Simulation summary

Crystal; System; Functional; Remark; D at the film center [μC/cm²]
thin-film AlN(0001) capacitor (wurtzite phase, MoO2-terminated SrMoO3(001) electrodes, short-circuited); 8 cation planes thick, cubic perovskite SrMoO3 strained to fit the film, single domain; r2SCAN+rVV10; "not checked against measurements; an electrode reconstructed; an interface reacted; sensitive to spin"; 128.0
polar o-phase (Pca21) HfO2(001) capacitor with SrO-terminated SrVO3(001) top and bottom electrodes shorted together; 8 cation planes thick, cubic perovskite SrVO3 strained to fit the film, abrupt single-domain model, polarization counted from cubic fluorite; r2SCAN+rVV10; "not checked against measurements; the electrode is strained by up to 7.2%; sensitive to spin"; 63.7
shorted PbZr0.5Ti0.5O3-based FeCAP (P4mm phase, (001) orientation) with Ag(001) electrodes; 17 cation planes thick, ending in (Zr,Ti)O2, ordered alloy, fcc Ag strained to fit the film, abrupt single-domain model; r2SCAN+rVV10; "not checked against measurements; sensitive to the k-mesh; a band edge is near the Fermi level in r2SCAN+rVV10, so carriers may spill into the film"; 70.4
capacitor stack at 0 V (film: wurtzite AlN (0001), both electrodes: Ru (0001)); 6 cation planes thick, hcp Ru strained to fit the film, abrupt single-domain model; r2SCAN+rVV10; "not checked against measurements; the film is so thin that its interfaces distort its middle; sensitive to the k-mesh"; 136.1